DFT results

Formula; Space group; Case; Functional; Remark; Result
Pt7Sn3; C2/m; -; PET-OMat-S (machine-learned potential); without LO-TO splitting; highest zone-center phonon frequency 169 cm⁻¹
hexagonal Ni3PtCo3; P63/m, No. 176; -; PBEsol; -; bulk modulus 239 GPa
CrB-type vanadium monoboride(100) surface; Cmcm, No. 63; t_film = 9.0 Å; LDA; -; density of states within about 0.2 eV of the Fermi level 0.677 states/eV per atom
L21 AlCo2Ta; -; substitutional Ge impurity at the Co site (Ge_Co), site fraction 1/16; PBEsol+DMFT; -; "largest lasting moment of a d shell in the paramagnet 0.538 μB; largest instantaneous moment of a d shell 1.460 μB"
orthorhombic In2Pd3Sb(110) surface; Cmcm, No. 63; t_film = 12.2 Å; HSE06; -; work function 4.45 eV
silicon ditelluride; -; free-standing 2D crystal; PBEsol; doubtful: it relaxed to a cell whose proportions differ from the given one's by over 8%; ionization potential 4.99 eV
tetragonal YCa4Se5(110) surface; I4/m, No. 87; t_film = 13.0 Å; r²SCAN+rVV10; -; surface energy 0.84 J/m²
rhombohedral Zn5Cd2S5Se2; R3m, No. 160; substitutional Sb impurity at the S site (Sb_S) (site 4 of 5), site fraction 1/15; rev-vdW-DF2; doubtful: it includes the strain energy of another functional's geometry; substitution energy 3.02 eV
monoclinic Sn2Si3; Cm, No. 8; substitutional Sb impurity at the Sn site (Sb_Sn) (site 1 of 4), site fraction 1/12; HSE06; -; density of states within about 0.4 eV of the Fermi level 0.173 states/eV per atom
orthorhombic Co3Zr2Si4(110) surface; Cmce, No. 64; t_film = 4.8 Å; r²SCAN+rVV10; -; work function 4.55 eV
monoclinic ReVWMoS8; Cm, No. 8; -; MACE-MPA-0 (machine-learned potential); doubtful: it includes the strain energy of another functional's geometry; formation energy -0.73 eV per atom
orthorhombic Al3IrSc4; Pmmm, No. 47; neutral missing Al atom (v_Al) (next to 6 Al and 8 Sc), 32-site supercell; MS-B86bl; -; density of states within about 0.4 eV of the Fermi level 0.449 states/eV per atom